formula & space group & case & functional & calculated minimum direct band gap [eV] & lab value \\
\hline
GeIn$_3$SbS$_7$ & P3m1 & - & HSE03 & 1.247 & - \\
WO3 & Pm-3m & +1.6% biaxial strain in the (001) plane & PBEsol & 1.522 & unstrained WO3 (P21/c): smallest direct gap 3.5 eV (direct optical gap, photoelectrochemical) \\